At the DFT-LDA level, SnBi2PbO6 (R3) (+2% biaxial strain in (10-10), no Poisson relaxation) shows a mean distance to the nearest neighbour of 2.172 Å, a shortest distance from Sn to its first shell of neighbours of 2.069 Å and a longest distance from Sn to its first shell of neighbours of 2.152 Å.